## amorphous phase of In-Ga-Zn-O with 1:3:2 cation stoichiometry, nearest metal to an H on metal at interstitial H (charge -1)
LAK ΔSCF on r2SCAN geometries results
remark: not checked against measurements; a learned potential made the glass; some sites include a lasting rearrangement of the glass; most sites probably have a lower form
dispersion (1 s.d.) of gallium 2p core-level shifts among the 12 such sites occupied by gallium: 0.25 eV
dispersion (1 s.d.) of indium 3d core-level shifts among the 5 such sites occupied by indium: 0.32 eV

## HfO4Zr (#2), hafnium-site palladium, atomically ordered alloy, each species in equilibrium with its pure elemental phase
rev-vdW-DF2 with HSE06 band edges results
remark: not checked against measurements
defect formation energy at mid-gap: 10.24 eV
lowest-formation-energy charge state at midgap: -2 e

## amorphous In-Ga-O with In:Ga = 1:1, O atom (bonded to 2 In and 1 Ga; to 3 In and 1 Ga without the defect; 3.69 Å from the defect) at interstitial H (charge -1; as a hydroxyl; nearest metals Ga at 2.4 Å, Ga at 2.6 Å, Ga at 2.6 Å, In at 2.7 Å and In at 3.4 Å)
r²SCAN results
remark: not checked against measurements; a learned potential made the glass; metals trap two of the electrons, and in HSE06 such forms are almost never as stable as charge +1; without the cell's charged background, about 0.2 eV higher per unit of positive charge; with the core hole its sign may differ
initial-state O 1s core-level shift (CLS) from the mean O binding energy in the defect-free film: -0.13 eV
O 1s binding energy shift in the initial-state approximation, relative to the same atom without the defect: -0.39 eV

## wurtzite GaN (#186), vacant gallium site adjacent to gallium-site manganese, charge -3, spin 2, about Cs symmetry, nucleus: Ga with 4 N at 1.87 to 1.97 Å, 3.14 Å from the atom with the most spin, mean of 2 alike
DD-PBE0 on HSE06 geometries results
remark: may be spin-contaminated
C_Q(⁶⁹Ga): -22.0 MHz
spin-up minus spin-down electron count in the atom's Voronoi cell: 0.017 electrons

## hydroxylated w-ZnO(0001) with a bridging OH coverage of 5.6 nm⁻², surface O atom (bonded to H and Zn, and to In of the adsorbate; donating an H bond to O; 0.5 Å above the adsorbate-free surface's top heavy atom) beside the adsorbed product of the step O-H* + InEt3 → O-InEt2* + C2H6, θ = 0.92 nm⁻²
r2SCAN ΔSCF on r2SCAN+rVV10 geometries results
remark: its lab check passed, but had no case like this; the slab has an unscreened polarization field; the slab's own field lowers the top's lines by roughly 0.2 eV against the substrate's; the product may have lower forms
binding energy E_b of the oxygen 1s level with respect to the vacuum level of the surface without adsorbates (calibrated to one measured line): 534.12 eV
O 1s binding energy shift relative to the substrate peak: 0.84 eV
initial-state contribution to the O 1s core-level shift relative to the substrate peak: -0.11 eV

## amorphous Ga-Zn-O with Ga:Zn = 1:5, O atom (neighbours Zn at 1.91 Å (which has 4 O), Zn at 1.99 Å (4 O), Zn at 2.02 Å (4 O), Zn at 2.49 Å (5 O)), quenched structure 7, no defects
LAK ΔSCF on r2SCAN geometries results
remark: not checked against measurements; a learned potential made the glass
O 1s core-level shift (CLS) from the mean O binding energy in the pristine film: -0.33 eV

## rutile O2Sn, tin-site chromium, charge +2, spin 1, about C2v symmetry, nucleus: O with 1 Cr at 1.67 Å and 2 Sn at 2.24 Å, 1.67 Å from the atom with the most spin
r2SCAN on HSE06 geometries results
e²qQ/h for ¹⁷O: -2.21 MHz
spin-up minus spin-down electron count in the atom's Voronoi cell: -0.080 electrons

## AlRh (#221), rhodium-site titanium
PBEsol on r2SCAN geometries results
remark: not checked against measurements
solution energy of Ti relative to bulk Ti and bulk Rh: 2.31 eV